Computed values

Calculations on SeS (P1) (+3% (001) biaxial strain) with HSE06+D3 yield an electron band mass of 0.82 mₑ.
Calculations on Cu3N (Pm-3m) (+3.6% shear strain between [001] and [110]) with DFT (LDA) yield an energy difference ΔE with respect to the unstrained lattice of 1.000 meV per atom and a τ_shear of 0.689 GPa.
Calculations on Co5Cu2 (Immm) with EAM (force field) yield a K0 of 163 GPa.
With SevenNet-0 (machine-learned potential), we obtain for HfZr2Rh3 (Immm) (-0.5% (001) biaxial strain) an average volume per atom of 18.4 Å³/atom.
Calculations on V2MoS2Se4 (P3m1) with r2SCAN+rVV10 yield a largest single-site spin moment (m_max) of 1.095 μ_B and a median photon energy of the optical transitions of 3.153 eV.
Calculations on NiCO5 (P1) (magnetic moments in a 90° spiral) with r2SCAN+rVV10 yield a net magnetization of 0.00 μ_B/atom.
With DFT (r2SCAN), we obtain for wolframite-type GaTaO4 (P2/c) (+3% biaxial strain in the (001) plane) an average volume per atom of 11.0 Å³/atom.
With optB88-vdW, we obtain for YHf3N4 (P6_3/mmc) an average volume per atom of 12.4 Å³/atom.